DFT results

## W3MoTe8 (Pm)
PBE+D3(BJ) results
cell length a: 6.280 Å
lattice parameter b: 3.487 Å
lattice constant c: 13.48 Å
mass density: 9.385 g/cm3
mean NN distance: 2.743 Å
β (conventional cell): 90.26 degrees

## trigonal ordered ZnSe0.5S0.5 (No. 156), -2% uniaxial strain along [11-20]
PET-OMat-S (machine-learned potential) results
elastic strain energy: 2.254 meV per atom
σ (uniaxial, tension positive): -1.667 GPa

## rhombohedral ordered AlP0.5Sb0.5 (No. 160), -0.5% biaxial strain in the (0001) plane
PBE results
(0001) out-of-plane strain: 0.250 %

## SbI3, nanosheet
PBE results
E_vac − E_CBM: 4.03 eV